Simulation summary

Crystal & Space group & Case & Theory & Remark & γ$_{surf}$ [J/m2] \\
\hline
intermetallic NbAu$_3$ & No. 123 & (001) facet & r2SCAN+rVV10 & - & 1.40 \\
uranium iridium germanide UIr$_2$Ge$_2$ & No. 129 & (100) facet & r²SCAN & - & 1.44 \\
Tl$_6$TeS$_2$ & No. 157 & (2-1-13) facet & r2SCAN+rVV10 & - & 0.30 \\
intermetallic Li$_3$Pb & No. 225 & (331) facet & r²SCAN & perhaps lowered by a distortion & 0.62 \\
NbI3Cl & C2/m & (023) surface & r2SCAN+rVV10 & perhaps lowered by a distortion & 0.17 \\
HgCr2O4 & Fd-3m & (100) surface & r2SCAN+U & may be polar & 1.30 \\
yttrium indium oxide & No. 148 & (01-12) facet & r²SCAN & - & 1.20 \\
barium bismuth oxide BaBi$_2$O$_4$ & No. 12 & (100) facet & r2SCAN+rVV10 & - & 0.18 \\
C40 NbSi2 & P6222 & (10-11) surface & r²SCAN & - & 1.94 \\
lanthanum copper silicide LaCuSi & No. 194 & (20-23) facet & r²SCAN & - & 1.21 \\
chalcopyrite CdSiAs2 & I-42d & (102) surface & r2SCAN+rVV10 & - & 0.79 \\
PdInSn2 & P4/mmm & (210) surface & r2SCAN+rVV10 & perhaps lowered by a distortion & 0.19 \\
Cu6Sn5 & C2/c & (132) surface & r²SCAN & - & 0.84 \\
HgGa4Sb4Te & Cm & (11-4) surface & r2SCAN+rVV10 & - & 0.58 \\
vanadium carbide V$_5$C$_2$ & No. 12 & (131) facet & r²SCAN & - & 3.00 \\
Cu$_2$Ga$_2$SeS$_3$ & No. 5 & (11-1) facet & r²SCAN & - & 0.50 \\